Simulation summary

B2 cesium auride, at a pressure of 4 GPa by GLLB-SC => directionally averaged hole effective mass (harmonic mean) 0.186 m_0